Calculated properties

When the reaction O-[C3H9Si]* + HfCp(OMe)3 → O-Hf(C5H5)(OMe)2* + [C3H9Si]OMe (HfCp(OMe)3 = (cyclopentadienyl)trimethoxohafnium) at a full inhibitor layer of (dimethylamino)trimethylsilane (bound by SiMe3(NMe2) + H* → SiC3H9* + C2H7N; 2.5 per nm²) on amorphous HfO₂ with 6.7 OH/nm² (surface cell area 1.19 nm², p = 10 Pa) is calculated with transition-state theory on r²SCAN+rVV10 (remark: not checked against measurements; from a constrained structure, not a true saddle; one patch of a glass that a learned potential made; with estimated vibrations), the log₁₀ of the Arrhenius prefactor for the surface reaction starting from the adsorbed state, in s⁻¹, at 250 °C is 7.2 and the lg(k/s⁻¹) for the reaction starting from the adsorbed state, 250 °C is -4.5.